Simulation summary

DFT-r2SCAN gives NaLiNb2O6 [C2/c] a mean distance from Li to its 4 nearest neighbours of 1.993 Å and a mean distance from Na to its 4 nearest neighbours of 2.352 Å. DFT-PBE gives LiGeSiN3 [Cm] a mean distance from Li to its 4 nearest neighbours of 2.150 Å.